DFT results

intermetallic CrFePt₂ (#25) by DFT-r2SCAN (remark: not the ground state) -> density of states within about 0.4 eV of the Fermi level 0.933 states/eV per atom, spin polarisation near the Fermi level 14.20 %, largest spin moment on one atom 3.184 μB
hafnium titanium tantalum silicide Hf₃TiTa₄Si₄ (#38), -3% [010] uniaxial strain, lateral dimensions fixed by DFT-HSE06 -> density of states within about 0.4 eV of the Fermi level 0.345 states/eV per atom